{"compound": "Ag2AlBSe4", "space_group": "I-4", "system": "(100) surface, 5.8 Å film", "method": "r2SCAN", "CBM depth below vacuum [eV]": 4.34}